First-principles data

formula & space group & functional & result \\
\hline
Th$_2$Zn$_{17}$ & R$\bar{3}$m, #166 & r2SCAN meta-GGA & density 8.63 g/cm³; energy above competing phases -21 meV/atom; cohesive energy 2.20 eV/atom; states at Fermi level 0.21 per eV per atom \\
A15 PtV$_3$ & Pm$\bar{3}$n, #223 & DFT (PBEsol) & resistivity at 300 K of a square wire 8 nm wide 148.3 μΩ cm \\